DFT results

r2SCAN meta-GGA gives the (100) surface of YCoSb2 [P4/nmm] (8.5 Å film) a computed energy gap of 0.0 eV.

DFT-LDA predicts that a (11$\bar{2}$0)-oriented rhombohedral Sc$_{2}$PBi surface [R3m] (7.4-Å-thick slab) has a computed energy gap of 0.0 eV.

Experimentally, bulk YC2 (CaC2 type (C11a), body-centred tetragonal, I4/mmm) has a band gap of 0 eV (a metal, no gap). DFT (PBEsol) predicts that a (001)-oriented tetragonal YC$_{2}$ surface [I4/mmm] (15.4-Å-thick slab) has a computed energy gap of 0.0 eV.

When CdBr2 (R-3m) is measured, the band gap is 4.5 eV. rev-vdW-DF2 predicts that CdCl2-type CdBr$_{2}$ [R$\bar{3}$m] has a computed energy gap of 2.6 eV.